{"compound": "Pt₅GaBi", "space_group": "#123", "system": "lead-for-bismuth substitution (PbBi), site fraction 1/4", "method": "PBEsol", "density of electronic states g(E) within roughly 0.4 eV on either side of the Fermi level [states/eV per atom]": 0.421}